Y$_4$Hf$_3$Zr$_3$O$_{18}$ (Cm), 5 GPa by HSE06 → calculated band-gap energy 4.50 eV
FeCo3Ni3 (P63/m), -3.6% biaxial strain in the (0001) plane, other dimensions held by HSE06 → calculated band-gap energy 0.00 eV